Computed values

| compound | functional | remark | dissociation energy at 0 K [eV] |
|---|---|---|---|
| H⁺ loss from the rearranged gas-phase RuH4⁺ ion to give RuH3 | ωB97M-V//ωB97X-D3(BJ) | not checked against measurements | 8.54 |